Computed values

amorphous SiO2 with 4.1 OH per nm², etch step (*O)3Si(OH) + H2O(g) + H2O(g) → (*O)2Si(OH)2 + *OH + H2O(g) (H2O breaking the Si-O back bond, with a second H2O as the proton's relay), at the Si that starts bonded to O at 1.60, O at 1.63, O at 1.64 and O at 1.64 Å, whose 1.64 Å bond breaks, 1.45 nm² cell / rev-vdW-DF2//r2SCAN+rVV10 (remark: not checked against measurements; one patch of a glass that a learned potential made; one site of one small amorphous model; the surface is metastable, as it has a lower form) / energy of co-adsorption of both molecules prior to reaction (exothermic negative) -1.34 eV / relative energy of the separated products (separated reactants = 0) -0.43 eV / reaction energy ΔE at the most favourable site found (isolated reactants to isolated products) -1.18 eV / reaction energy from separated reactants to adsorbed products -0.82 eV